formula; symmetry; case; theory; remark; result
MgZnHfO4; Imma; -; MACE-MPA-0 (machine-learned potential); -; "shear modulus (Hill average) 68.15 GPa; Young's modulus (Hill average) 176.3 GPa; Poisson's ratio (Hill average) 0.294; longitudinal speed of sound in a polycrystal 5.947 km/s; transverse speed of sound in a polycrystal 3.214 km/s; elastic Debye temperature 467.2 K"
Pb3Si4C3; R3m; -; SCAN+rVV10; doubtful; density of states within about 0.2 eV of the Fermi level 0.251 states/eV per atom
Cs5AuO2Te; P4/mmm; +1.5% [001] uniaxial strain; GGA-PBEsol; doubtful; mean electron effective mass 0.56 m_e
Zr2Si3Ge; Amm2; -; GGA-PBEsol; -; formation energy -0.73 eV/atom